DFT results

formula, space group, case, method, quasiparticle renormalization factor Z at EF from G₀W₀ on top of r²SCAN, reduction in band dispersion at EF by G₀W₀ corrections to r²SCAN [%], G0W0 occupied bandwidth (r2SCAN starting point) [eV]
Ti3WC4, P63/mmc, start: r²SCAN, G0W0 from r2SCAN, 0.73, -16, 7.63
Zr4Nb4Si8Sb4Se3S, No. 99, start: r²SCAN, G0W0 from r2SCAN, 0.72, -1, 15.20
Mg2Pd6B, No. 225, start: r²SCAN, G0W0 from r2SCAN, 0.71, 12, 6.39
WPt3, No. 12, start: r²SCAN, G0W0 from r2SCAN, 0.73, 6, 10.83